Relaxed structures from a DFT study of an O dangling bond (backed by two Al) near the interface of amorphous Al2O3 on monolayer MoS2

They can include metastable forms and reference structures, such as a clean host or a free molecule. Learned potentials proposed many of the starting structures, and made any amorphous part.

A reaction's end (Al60H10Mo16O94S32), relaxed in r2SCAN+rVV10:
212
Lattice="12.6898 0 0 0 10.9897 0 0 0 19.6064" pbc="T T T"
S 3.649 1.646 1.519
S 6.816 1.646 1.515
S 9.991 1.644 1.521
S 2.052 4.383 1.546
S 5.229 4.387 1.519
S 8.402 4.389 1.514
S 11.587 4.387 1.515
S 0.479 7.135 1.496
S 3.657 7.127 1.51
S 6.817 7.135 1.52
S 9.982 7.143 1.508
S 2.078 9.879 1.523
S 5.238 9.883 1.518
S 8.402 9.885 1.512
S 11.549 9.885 1.529
S 0.449 1.656 1.597
Mo 2.068 0.728 3.08
Mo 5.233 0.728 3.076
Mo 8.401 0.727 3.07
Mo 11.563 0.718 3.095
Mo 0.469 3.493 3.116
Mo 3.648 3.473 3.088
Mo 6.818 3.475 3.078
Mo 9.994 3.484 3.074
Mo 2.065 6.226 3.069
Mo 5.234 6.214 3.079
Mo 8.405 6.219 3.071
Mo 11.579 6.229 3.055
Mo 0.462 8.963 3.057
Mo 3.661 8.954 3.072
Mo 6.825 8.97 3.077
Mo 9.985 8.969 3.08
S 3.651 1.635 4.633
S 6.818 1.642 4.637
S 9.981 1.652 4.631
S 5.235 4.385 4.643
S 8.406 4.39 4.636
S 11.565 4.427 4.625
S 0.473 7.14 4.62
S 3.649 7.13 4.636
S 6.822 7.136 4.635
S 9.996 7.137 4.625
S 2.053 9.858 4.59
S 5.235 9.885 4.634
S 8.409 9.891 4.632
S 11.578 9.871 4.639
S 0.471 1.639 4.654
S 2.069 4.411 4.651
H 1.932 10.637 6.584
H 8.335 6.952 6.769
H 9.025 2.049 7.089
H 6.905 9.448 7.191
H 3.199 2.333 7.311
O 11.359 3.526 7.331
O 2.228 2.644 7.355
O 2.262 10.915 7.452
H 7.501 9.58 7.624
O 11.644 6.594 7.689
O 8.521 6.874 7.717
O 10.526 9.156 7.653
O 12.327 0.652 7.827
O 4.702 2.05 7.777
O 9.431 1.662 7.87
O 0.739 8.909 7.854
O 6.636 4.564 8.012
O 3.848 4.802 8.103
Al 11.994 4.904 8.116
O 1.063 5.352 8.053
Al 1.322 1.321 8.226
Al 11.233 2.042 8.176
Al 10.222 7.557 8.188
Al 11.979 9.882 8.214
Al 0.765 7.157 8.294
O 2.719 7.585 8.312
Al 5.24 3.615 8.404
O 4.519 9.904 8.447
Al 2.195 4.071 8.465
Al 2.515 9.39 8.47
Al 7.116 6.08 8.613
O 5.611 7.146 8.587
Al 5.139 0.625 8.7
Al 3.951 6.429 8.767
O 6.811 1.09 9.132
O 0.474 2.768 9.209
Al 8.529 1.42 9.405
Al 5.527 8.744 9.372
O 2.349 1.116 9.662
O 10.855 1.942 9.94
O 11.562 4.85 9.852
O 10.098 7.244 9.898
O 0.236 7.326 10.002
O 12.003 9.912 10.001
O 9.348 0.05 10.163
O 5.243 3.403 10.2
O 2.613 3.775 10.155
O 2.151 9.664 10.238
O 7.594 6.206 10.317
O 6.881 9.361 10.269
O 4.846 0.56 10.512
O 3.693 6.174 10.525
Al 1.603 2.396 10.649
O 8.008 2.589 10.646
Al 11.769 3.295 10.675
Al 11.207 0.299 10.813
Al 11.525 6.424 10.752
Al 6.189 1.938 10.87
O 4.647 8.577 10.895
Al 0.571 8.867 10.904
Al 3.116 0.155 10.956
Al 3.983 4.464 11.113
Al 8.228 10.12 11.107
Al 8.929 7.166 11.32
O 0.147 0.924 11.394
Al 3.418 7.569 11.642
O 0.483 3.256 11.838
Al 6.829 5.63 11.791
Al 5.626 9.958 11.758
O 9.166 8.851 11.857
O 7.05 0.197 12.01
O 10.55 3.553 12.032
O 2.603 1.683 12.144
Al 8.833 3.144 12.07
O 10.234 6.248 12.102
O 1.759 7.949 12.141
O 5.309 4.984 12.294
O 12.565 5.721 12.252
O 12.049 8.441 12.318
O 3.902 10.358 12.431
O 10.626 10.855 12.504
O 5.858 2.3 12.636
O 2.866 4.399 12.642
O 7.701 4.336 12.691
O 7.734 6.818 12.745
Al 0.748 1.554 12.915
Al 10.552 9.138 13.036
Al 0.997 4.449 13.095
Al 10.941 4.961 13.096
Al 0.459 7.19 13.135
O 8.815 1.828 13.214
O 6.205 9.04 13.202
O 4.008 7.146 13.326
Al 7.076 1.267 13.631
Al 3.205 2.722 13.62
Al 10.314 1.076 13.717
Al 6.08 3.839 13.698
O 1.412 0.05 13.803
Al 3.148 10.838 13.885
Al 3.381 5.612 14.024
O 11.999 1.569 14.091
O 1.474 2.874 14.14
Al 8.106 5.753 14.112
O 1.552 5.897 14.151
Al 4.911 8.406 14.181
O 12.178 4.368 14.31
O 9.636 4.827 14.318
O 4.331 3.906 14.492
O 9.467 8.672 14.479
O 3.744 1.311 14.667
O 12.093 7.175 14.67
O 6.872 2.639 14.833
O 6.553 5.276 14.816
Al 7.49 9.16 14.77
O 6.95 10.924 14.817
O 3.655 9.506 14.946
O 11.714 9.773 14.916
Al 0.255 10.978 15.11
O 9.779 0.455 15.227
Al 12.595 2.856 15.39
O 6.029 8.259 15.516
Al 0.062 5.667 15.666
O 8.464 6.597 15.726
O 3.645 5.893 15.823
Al 10.131 7.154 15.768
Al 9.916 4.371 16.042
Al 12.543 8.401 15.995
Al 10.037 9.822 16.035
O 10.808 2.843 16.235
O 1.143 9.66 16.234
O 0.508 1.32 16.267
Al 4.428 4.358 16.259
Al 4.091 1.459 16.419
O 11.014 5.698 16.406
O 8.253 9.644 16.444
O 0.683 4.141 16.482
Al 2.884 9.547 16.526
Al 7.03 2.777 16.599
Al 7.101 5.536 16.604
O 0.973 7.03 16.623
Al 7.075 0.043 16.659
Al 9.858 1.422 16.693
O 3.362 3.035 16.825
O 8.344 4.157 16.79
O 10.902 8.373 16.781
O 5.745 1.34 16.898
O 5.915 4.114 17.062
Al 2.644 6.64 17.124
O 3.022 0.222 17.214
O 8.169 1.464 17.156
Al 5.579 8.1 17.208
O 3.644 8.164 17.342
O 10.587 0.025 17.49
Al 1.974 3.842 17.624
Al 1.368 0.8 17.688
O 6.333 6.673 17.695
O 5.955 9.812 17.704
H 11.352 10.891 18.082
O 2.626 5.31 18.216
H 5.439 10.253 18.388
O 1.531 2.378 18.56
O 0.37 10.852 18.735
H 0.529 9.931 18.945
H 1.033 2.377 19.4

A reaction's end (Al60H10Mo16O94S32), relaxed in r2SCAN+rVV10:
212
Lattice="12.6898 0 0 0 10.9897 0 0 0 19.6064" pbc="T T T"
S 3.651 1.638 1.518
S 6.818 1.638 1.518
S 9.99 1.638 1.525
S 2.053 4.375 1.544
S 5.234 4.378 1.52
S 8.402 4.384 1.522
S 11.583 4.38 1.518
S 0.478 7.128 1.495
S 3.659 7.119 1.507
S 6.822 7.125 1.522
S 9.977 7.132 1.513
S 2.078 9.871 1.522
S 5.242 9.873 1.518
S 8.401 9.873 1.518
S 11.546 9.876 1.534
S 0.448 1.648 1.597
Mo 2.069 0.722 3.078
Mo 5.235 0.718 3.075
Mo 8.4 0.718 3.073
Mo 11.562 0.712 3.099
Mo 0.47 3.486 3.115
Mo 3.65 3.465 3.086
Mo 6.82 3.466 3.083
Mo 9.992 3.477 3.08
Mo 2.066 6.218 3.067
Mo 5.238 6.208 3.077
Mo 8.403 6.213 3.084
Mo 11.577 6.223 3.056
Mo 3.663 8.945 3.069
Mo 0.463 8.954 3.058
Mo 6.823 8.955 3.082
Mo 9.984 8.955 3.083
S 3.653 1.627 4.631
S 6.818 1.632 4.639
S 9.979 1.644 4.635
S 2.071 4.405 4.647
S 5.236 4.379 4.644
S 8.405 4.384 4.647
S 11.567 4.421 4.627
S 0.474 7.13 4.62
S 3.652 7.122 4.634
S 6.818 7.124 4.645
S 9.994 7.124 4.633
S 2.056 9.851 4.585
S 5.235 9.874 4.636
S 8.407 9.879 4.634
S 11.58 9.862 4.639
S 0.473 1.633 4.654
H 1.98 10.61 6.554
H 9.155 2.083 7.118
H 3.223 2.332 7.319
O 2.238 2.637 7.344
O 11.315 3.533 7.353
H 7.438 8.999 7.412
O 2.266 10.884 7.44
H 7.21 9.713 7.478
O 11.616 6.626 7.691
O 8.491 6.92 7.71
O 10.485 9.157 7.725
O 12.333 0.62 7.827
O 4.691 2.045 7.767
O 0.724 8.876 7.818
O 9.502 1.607 7.882
H 9.737 9.75 7.893
O 6.64 4.556 8.036
O 1.037 5.34 8.029
O 3.847 4.797 8.089
Al 11.96 4.924 8.102
Al 1.347 1.304 8.193
Al 11.32 2.069 8.25
Al 10.075 7.386 8.183
Al 0.777 7.14 8.297
O 2.715 7.568 8.304
Al 12.066 9.886 8.256
Al 5.25 3.613 8.396
Al 2.205 4.083 8.427
O 4.518 9.889 8.443
Al 7.195 6.108 8.526
Al 2.564 9.374 8.465
O 5.609 7.137 8.574
Al 5.136 0.618 8.684
Al 3.973 6.423 8.755
O 6.815 1.07 9.094
O 0.409 2.702 9.166
Al 8.528 1.409 9.388
Al 5.541 8.718 9.36
O 2.345 1.109 9.643
O 11.554 4.866 9.849
O 10.131 7.283 9.925
O 10.844 1.931 10.002
O 0.258 7.32 10.001
O 11.999 9.889 10.008
O 2.554 3.764 10.127
O 9.344 10.984 10.091
O 5.205 3.369 10.191
O 2.147 9.659 10.217
O 7.589 6.202 10.308
O 6.869 9.361 10.275
O 4.845 0.553 10.494
O 3.674 6.153 10.508
Al 1.555 2.37 10.621
O 7.998 2.558 10.641
Al 11.712 3.33 10.707
Al 11.22 0.287 10.829
Al 11.529 6.448 10.766
Al 3.113 0.159 10.946
Al 6.173 1.923 10.864
O 4.639 8.56 10.88
Al 0.592 8.851 10.917
Al 3.951 4.44 11.089
Al 8.226 10.112 11.1
Al 8.909 7.155 11.308
O 0.174 0.874 11.388
Al 3.423 7.543 11.631
Al 5.623 9.94 11.743
O 0.446 3.233 11.821
Al 6.808 5.624 11.763
O 9.15 8.844 11.863
O 7.048 0.191 12
O 10.51 3.582 12.04
O 2.588 1.676 12.124
Al 8.803 3.139 12.07
O 10.228 6.27 12.118
O 1.766 7.942 12.142
O 12.559 5.712 12.243
O 5.288 4.965 12.271
O 12.052 8.428 12.31
O 3.897 10.355 12.413
O 10.605 10.842 12.49
O 5.842 2.284 12.628
O 2.844 4.378 12.62
O 7.673 4.327 12.682
O 7.708 6.807 12.74
Al 0.745 1.533 12.909
Al 10.545 9.114 13.037
Al 0.979 4.431 13.081
Al 10.916 4.979 13.109
Al 0.465 7.173 13.135
O 8.804 1.82 13.209
O 6.19 9.031 13.196
O 4.004 7.125 13.315
Al 7.061 1.256 13.625
Al 3.191 2.708 13.602
Al 10.298 1.061 13.711
Al 6.06 3.83 13.681
O 1.405 0.035 13.797
Al 3.143 10.821 13.873
Al 3.372 5.591 14.009
O 11.983 1.555 14.07
O 1.456 2.859 14.122
Al 8.073 5.748 14.107
O 1.546 5.877 14.135
Al 4.9 8.387 14.173
O 12.159 4.358 14.301
O 9.607 4.828 14.319
O 4.309 3.894 14.476
O 9.452 8.646 14.479
O 3.731 1.298 14.651
O 12.092 7.157 14.656
O 6.853 2.629 14.822
O 6.523 5.263 14.811
Al 7.473 9.146 14.761
O 6.937 10.912 14.808
O 3.643 9.489 14.932
O 11.694 9.755 14.89
Al 0.244 10.95 15.1
O 9.762 0.438 15.217
Al 12.573 2.838 15.378
O 6.014 8.246 15.51
Al 0.041 5.651 15.663
O 8.428 6.586 15.73
O 3.629 5.88 15.81
Al 10.091 7.143 15.773
Al 9.89 4.359 16.037
Al 12.525 8.378 15.984
Al 10.02 9.808 16.028
O 10.786 2.829 16.219
Al 4.407 4.343 16.247
O 1.127 9.635 16.205
O 0.485 1.3 16.253
Al 4.072 1.444 16.405
O 10.989 5.688 16.396
O 8.237 9.629 16.435
O 0.661 4.122 16.471
Al 2.865 9.531 16.511
Al 7.009 2.762 16.59
Al 7.073 5.519 16.601
O 0.954 7.008 16.618
Al 7.057 0.027 16.652
Al 9.84 1.406 16.684
O 3.34 3.019 16.807
O 8.321 4.142 16.785
O 10.887 8.36 16.77
O 5.725 1.324 16.885
O 8.151 1.448 17.145
O 5.891 4.094 17.055
Al 2.628 6.624 17.113
O 2.998 0.207 17.195
Al 5.557 8.085 17.202
O 3.624 8.15 17.329
O 10.572 0.008 17.476
Al 1.956 3.827 17.612
Al 1.349 0.791 17.677
O 6.301 6.654 17.691
O 5.937 9.796 17.697
H 11.335 10.864 18.069
O 2.613 5.292 18.201
H 5.436 10.232 18.395
O 1.513 2.366 18.549
O 0.344 10.832 18.704
H 0.55 9.952 19.02
H 1.025 2.362 19.396

A reaction's end (Al60H10Mo16O94S32), relaxed in r2SCAN+rVV10:
212
Lattice="12.6898 0 0 0 10.9897 0 0 0 19.6064" pbc="T T T"
S 3.685 1.614 1.522
S 6.854 1.613 1.52
S 10.029 1.612 1.525
S 2.091 4.352 1.549
S 5.267 4.354 1.522
S 8.44 4.356 1.519
S 11.624 4.355 1.518
S 0.517 7.103 1.499
S 3.695 7.095 1.512
S 6.855 7.103 1.524
S 10.019 7.11 1.512
S 2.114 9.847 1.524
S 5.276 9.851 1.521
S 8.44 9.853 1.516
S 11.586 9.852 1.533
S 0.487 1.623 1.602
Mo 2.105 0.695 3.084
Mo 5.27 0.696 3.079
Mo 8.438 0.695 3.075
Mo 11.6 0.685 3.1
Mo 3.685 3.44 3.091
Mo 6.855 3.442 3.082
Mo 0.508 3.462 3.119
Mo 10.032 3.451 3.079
Mo 2.102 6.194 3.072
Mo 5.271 6.182 3.082
Mo 8.443 6.186 3.075
Mo 11.617 6.197 3.059
Mo 0.5 8.931 3.061
Mo 3.698 8.922 3.074
Mo 6.862 8.938 3.08
Mo 10.022 8.937 3.084
S 3.688 1.603 4.637
S 6.855 1.61 4.641
S 10.019 1.619 4.636
S 5.272 4.353 4.647
S 8.444 4.357 4.641
S 11.604 4.395 4.628
S 0.511 7.108 4.624
S 3.687 7.098 4.639
S 6.859 7.104 4.638
S 10.033 7.104 4.629
S 2.092 9.825 4.595
S 11.615 9.838 4.643
S 5.272 9.852 4.636
S 8.447 9.857 4.636
S 0.508 1.607 4.658
S 2.107 4.381 4.654
H 1.92 10.647 6.582
H 8.314 6.974 6.771
H 9.009 2.074 7.095
H 6.911 9.471 7.191
H 3.189 2.343 7.309
O 11.342 3.537 7.335
O 2.218 2.652 7.354
O 2.249 10.925 7.45
H 7.509 9.593 7.625
O 11.633 6.604 7.688
O 8.509 6.887 7.716
O 10.513 9.166 7.652
O 12.314 0.662 7.826
O 4.691 2.059 7.776
O 9.415 1.672 7.868
O 0.727 8.918 7.852
O 6.626 4.573 8.012
O 3.836 4.811 8.102
Al 11.982 4.914 8.116
O 1.052 5.36 8.05
Al 1.31 1.332 8.224
Al 11.217 2.05 8.174
Al 10.21 7.567 8.186
Al 11.967 9.891 8.212
Al 0.754 7.166 8.291
O 2.708 7.594 8.309
Al 5.228 3.625 8.403
O 4.509 9.914 8.444
Al 2.182 4.079 8.465
Al 2.503 9.399 8.467
Al 7.105 6.09 8.612
O 5.6 7.156 8.585
Al 5.127 0.635 8.699
Al 3.939 6.439 8.765
O 6.798 1.102 9.133
O 0.467 2.78 9.207
Al 8.515 1.43 9.405
Al 5.516 8.754 9.37
O 2.338 1.125 9.661
O 10.847 1.952 9.938
O 11.552 4.86 9.852
O 10.087 7.252 9.896
O 0.226 7.335 10
O 11.992 9.922 10
O 9.336 0.061 10.161
O 5.232 3.413 10.199
O 2.603 3.785 10.154
O 2.14 9.673 10.235
O 7.583 6.216 10.316
O 6.87 9.371 10.266
O 4.835 0.569 10.511
O 3.682 6.184 10.523
Al 1.594 2.406 10.647
O 7.997 2.6 10.645
Al 11.759 3.305 10.674
Al 11.197 0.308 10.812
Al 11.515 6.434 10.751
Al 6.178 1.948 10.869
O 4.636 8.587 10.893
Al 0.56 8.876 10.902
Al 3.104 0.164 10.955
Al 3.972 4.475 11.112
Al 8.217 10.13 11.104
Al 8.918 7.175 11.318
O 0.137 0.933 11.393
Al 3.408 7.579 11.64
O 0.472 3.266 11.836
Al 6.819 5.64 11.79
Al 5.614 9.968 11.756
O 9.155 8.861 11.854
O 7.039 0.207 12.008
O 10.54 3.563 12.03
O 2.592 1.692 12.142
Al 8.822 3.154 12.07
O 10.223 6.258 12.102
O 1.748 7.959 12.14
O 5.299 4.994 12.293
O 12.555 5.731 12.25
O 12.038 8.45 12.316
O 3.89 10.366 12.429
O 10.615 10.865 12.502
O 5.847 2.31 12.635
O 2.855 4.409 12.641
O 7.69 4.346 12.69
O 7.723 6.827 12.744
Al 0.738 1.564 12.914
Al 10.54 9.147 13.033
Al 0.987 4.458 13.093
Al 10.931 4.97 13.095
Al 0.448 7.2 13.134
O 8.805 1.837 13.213
O 6.194 9.05 13.2
O 3.997 7.155 13.324
Al 7.066 1.277 13.629
Al 3.195 2.732 13.619
Al 10.304 1.085 13.716
Al 6.07 3.849 13.697
O 1.401 0.06 13.802
Al 3.138 10.847 13.884
Al 3.37 5.622 14.023
O 11.989 1.578 14.09
O 1.464 2.884 14.138
Al 8.096 5.763 14.11
O 1.541 5.906 14.15
Al 4.901 8.416 14.179
O 12.168 4.377 14.309
O 9.626 4.836 14.316
O 4.321 3.916 14.49
O 9.456 8.682 14.476
O 3.734 1.321 14.666
O 12.082 7.184 14.668
O 6.862 2.65 14.832
O 6.542 5.287 14.815
Al 7.48 9.17 14.768
O 6.94 10.934 14.815
O 3.646 9.516 14.944
O 11.704 9.783 14.915
Al 0.245 10.987 15.11
O 9.769 0.465 15.226
Al 12.585 2.865 15.389
O 6.019 8.268 15.513
Al 0.052 5.676 15.665
O 8.455 6.607 15.724
O 3.634 5.902 15.823
Al 10.121 7.162 15.766
Al 9.906 4.381 16.041
Al 12.532 8.41 15.993
Al 10.027 9.831 16.033
O 10.799 2.853 16.234
O 1.134 9.67 16.233
O 0.498 1.329 16.267
Al 4.418 4.367 16.257
Al 4.081 1.47 16.417
O 11.005 5.707 16.405
O 8.243 9.654 16.442
O 0.673 4.15 16.48
Al 2.874 9.557 16.525
Al 7.02 2.788 16.598
Al 7.091 5.546 16.602
O 0.962 7.04 16.622
Al 7.066 0.053 16.657
Al 9.849 1.432 16.692
O 3.352 3.046 16.824
O 8.334 4.167 16.788
O 10.892 8.382 16.779
O 5.735 1.351 16.896
O 5.905 4.124 17.061
Al 2.633 6.649 17.124
O 3.013 0.231 17.211
O 8.16 1.474 17.155
Al 5.569 8.109 17.206
O 3.634 8.173 17.341
O 10.579 0.034 17.487
Al 1.964 3.852 17.623
Al 1.359 0.808 17.687
O 6.323 6.683 17.694
O 5.945 9.822 17.701
H 11.338 10.899 18.085
O 2.612 5.321 18.217
H 5.429 10.264 18.384
O 1.519 2.387 18.558
O 0.372 10.855 18.739
H 0.526 9.93 18.933
H 1.04 2.382 19.408

A reaction's end (Al60H10Mo16O94S32), relaxed in HSE06+D3(BJ):
212
Lattice="12.6898 0 0 0 10.9897 0 0 0 19.6064" pbc="T T T"
S 0.465 7.187 1.544
S 0.438 1.713 1.627
S 3.635 1.701 1.561
S 6.801 1.699 1.557
S 9.977 1.698 1.563
S 2.038 4.438 1.586
S 5.213 4.44 1.562
S 8.388 4.442 1.557
S 11.572 4.442 1.56
S 3.641 7.18 1.557
S 6.802 7.187 1.565
S 9.969 7.195 1.554
S 2.062 9.931 1.569
S 5.224 9.935 1.56
S 8.388 9.937 1.556
S 11.537 9.938 1.571
Mo 2.052 0.784 3.1
Mo 5.219 0.78 3.097
Mo 8.386 0.78 3.092
Mo 11.551 0.773 3.114
Mo 0.455 3.546 3.136
Mo 3.632 3.526 3.109
Mo 6.803 3.528 3.1
Mo 9.979 3.536 3.098
Mo 2.049 6.278 3.096
Mo 5.218 6.267 3.103
Mo 8.391 6.272 3.095
Mo 11.565 6.28 3.083
Mo 0.447 9.016 3.084
Mo 3.646 9.007 3.096
Mo 6.81 9.023 3.1
Mo 9.971 9.023 3.103
S 3.637 1.688 4.633
S 6.803 1.695 4.637
S 9.966 1.703 4.63
S 5.22 4.437 4.645
S 8.391 4.442 4.638
S 11.551 4.477 4.631
S 0.457 7.193 4.626
S 3.634 7.184 4.641
S 6.808 7.189 4.637
S 9.981 7.189 4.628
S 2.038 9.917 4.593
S 5.221 9.938 4.636
S 8.394 9.945 4.634
S 11.562 9.927 4.64
S 0.457 1.693 4.651
S 2.053 4.461 4.654
H 1.954 10.623 6.601
H 8.34 6.944 6.784
H 9.032 2.005 7.089
H 6.884 9.441 7.164
H 3.204 2.317 7.337
O 11.38 3.503 7.34
O 2.24 2.621 7.377
O 2.256 10.89 7.477
H 7.487 9.557 7.59
O 11.655 6.562 7.701
O 8.525 6.859 7.726
O 10.549 9.124 7.673
O 12.335 0.634 7.845
O 4.714 2.037 7.794
O 9.438 1.643 7.878
O 0.745 8.882 7.874
O 6.626 4.561 8.022
O 3.846 4.786 8.123
Al 12.01 4.875 8.132
O 1.073 5.331 8.072
Al 1.326 1.304 8.244
Al 11.238 2.023 8.179
Al 10.238 7.528 8.198
Al 11.992 9.861 8.233
Al 0.767 7.131 8.311
O 2.721 7.567 8.33
Al 5.24 3.603 8.419
Al 2.197 4.046 8.487
Al 2.507 9.369 8.489
O 4.524 9.897 8.453
Al 7.113 6.071 8.622
O 5.607 7.134 8.6
Al 5.146 0.613 8.714
Al 3.95 6.412 8.784
O 6.817 1.08 9.146
O 0.492 2.756 9.219
Al 8.538 1.403 9.414
Al 5.516 8.732 9.377
O 2.349 1.096 9.679
O 10.862 1.923 9.937
O 11.572 4.819 9.86
O 10.103 7.206 9.901
O 0.23 7.303 10.011
O 12.019 9.902 10.016
O 9.351 0.034 10.167
O 5.252 3.387 10.208
O 2.627 3.75 10.169
O 7.594 6.193 10.32
O 6.869 9.355 10.266
O 2.149 9.648 10.251
O 4.852 0.542 10.519
O 3.696 6.156 10.537
O 8.022 2.577 10.643
Al 1.611 2.379 10.662
Al 11.785 3.263 10.68
Al 11.216 0.287 10.814
Al 11.527 6.391 10.753
Al 6.206 1.924 10.867
O 4.639 8.566 10.895
Al 0.571 8.839 10.91
Al 3.121 0.135 10.959
Al 3.993 4.447 11.117
Al 8.225 10.101 11.097
Al 8.937 7.139 11.32
O 0.138 0.943 11.392
Al 3.415 7.555 11.641
Al 5.627 9.956 11.742
O 0.497 3.25 11.841
Al 6.838 5.613 11.791
O 9.166 8.83 11.838
O 7.058 0.184 11.998
O 10.561 3.528 12.027
Al 8.845 3.126 12.067
O 10.241 6.225 12.102
O 1.755 7.925 12.135
O 2.605 1.664 12.152
O 12.565 5.699 12.248
O 5.319 4.969 12.291
O 12.053 8.422 12.317
O 3.904 10.344 12.427
O 10.636 10.832 12.495
O 5.88 2.285 12.623
O 2.873 4.381 12.644
O 7.711 4.319 12.677
O 7.745 6.794 12.739
Al 0.75 1.549 12.916
Al 10.55 9.116 13.014
Al 1.002 4.435 13.096
Al 10.952 4.936 13.084
Al 0.456 7.166 13.124
O 8.83 1.807 13.2
O 6.21 9.032 13.178
O 4.007 7.139 13.32
Al 7.092 1.256 13.61
Al 3.199 2.714 13.618
Al 10.326 1.054 13.702
Al 6.089 3.817 13.682
O 1.409 0.042 13.791
Al 3.144 10.841 13.869
Al 3.386 5.598 14.007
O 12.002 1.555 14.084
O 1.474 2.863 14.136
Al 8.12 5.721 14.093
O 1.556 5.884 14.132
Al 4.908 8.415 14.152
O 12.184 4.352 14.302
O 9.646 4.794 14.297
O 4.342 3.885 14.474
O 9.471 8.658 14.454
O 3.74 1.305 14.656
O 12.09 7.156 14.655
Al 7.488 9.154 14.74
O 6.883 2.621 14.811
O 6.566 5.252 14.795
O 6.954 10.913 14.787
O 3.658 9.51 14.923
O 11.718 9.76 14.908
Al 0.26 10.96 15.1
O 9.784 0.437 15.205
Al 12.592 2.839 15.38
O 6.028 8.255 15.479
Al 0.06 5.65 15.651
O 8.484 6.566 15.696
Al 10.144 7.132 15.734
O 3.643 5.862 15.802
Al 9.919 4.354 16.021
Al 12.541 8.386 15.975
Al 10.038 9.801 16.004
O 10.806 2.824 16.22
Al 4.439 4.337 16.232
O 1.149 9.639 16.203
O 0.508 1.304 16.254
Al 4.093 1.445 16.402
O 11.017 5.677 16.385
O 8.252 9.631 16.406
O 0.683 4.124 16.466
Al 2.883 9.536 16.498
Al 7.078 0.029 16.623
Al 7.035 2.76 16.571
Al 7.109 5.513 16.573
O 0.972 7.012 16.596
Al 9.858 1.4 16.668
O 3.372 3.023 16.809
O 8.349 4.137 16.767
O 10.899 8.352 16.753
O 5.747 1.32 16.869
O 5.923 4.093 17.037
O 8.169 1.445 17.127
Al 2.641 6.621 17.092
O 3.018 0.209 17.193
Al 5.582 8.082 17.166
O 3.644 8.145 17.3
O 10.578 0.004 17.468
Al 1.982 3.833 17.598
O 6.336 6.657 17.647
Al 1.371 0.796 17.673
O 5.964 9.785 17.677
H 11.346 10.869 18.049
O 2.617 5.302 18.192
H 5.476 10.212 18.384
O 1.545 2.374 18.546
O 0.361 10.856 18.706
H 0.591 10.005 19.07
H 1.045 2.376 19.378
